DFT results

PBEsol gives the (100) surface of GaPO4 (space group I-4) (9.9 Å film) an electron affinity of 5.3 eV. PBEsol predicts that a (101) film of ZnGa2S4 (zinc thiogallate) (thickness ≈ 9 Å, indices referred to the ordered cell, O substituted for the outermost S) has an electron affinity of 4.2 eV. MS2 gives the (001) surface of rock-salt MgS (space group Fm-3m) (10.4 Å film) an electron affinity of 2.3 eV. PBE predicts that the GaAlN2(11-20) surface (space group P3m1, trigonal) (film thickness 4.8 Å) has an electron affinity of 3.9 eV. LDA gives the wurtzite cadmium(II) oxide(11-20) surface (film thickness 3.6 Å) an electron affinity of 4.8 eV. HSE06 gives the HgCdSeTe(11-20) surface (space group R3m, rhombohedral) (film thickness 8.9 Å) an electron affinity of 4.2 eV. HSE06@PBE predicts that a sheet of Sn3SSe5 (space group R3, rhombohedral) (2 layers thick) (remark: doubtful) has an electron affinity of 5.1 eV. HSE06@PBE predicts that the orthorhombic-I hafnia(001) surface (space group Pbca, orthorhombic) (film thickness 5.0 Å) has an electron affinity of 3.5 eV. When HfO2 (phase not stated) is measured, the electron affinity is 2.7 eV. PBE gives the SnSi3(11-20) surface (space group P3m1, trigonal) (10.1 Å thick hydrogen-passivated film) an electron affinity of 3.5 eV. HSE06@PBE predicts that the beta-germanium(IV) nitride(0001) surface (film thickness 4.6 Å) has an electron affinity of 5.4 eV. HSEsol predicts that the clinopyroxene magnesium metagermanate(001) surface (film thickness 5.1 Å) (remark: doubtful: the cells may differ in a second way, such as a distortion that only some of them made, so their differences needn't come from the stated change) has an electron affinity of 3.3 eV. SCAN gives the (11-20) surface of Al2PAs (space group R3m) (9.9 Å film) an electron affinity of 4.6 eV. HSE06 predicts that a sheet of HfZr2Se6 has an electron affinity of 4.9 eV. LDA predicts that the Al2PSb(11-20) surface (space group R3m, rhombohedral) (film thickness 6.2 Å) has an electron affinity of 5.2 eV. HSE06+D3(BJ)-ATM predicts that the Y4LaN5(11-20) surface (space group R-3m, rhombohedral) (film thickness 3.5 Å) has an electron affinity of 1.5 eV. HSE06@PBE predicts that the WAg4O4(001) surface (space group I4/mmm, tetragonal) (film thickness 4.8 Å) has an electron affinity of 3.5 eV.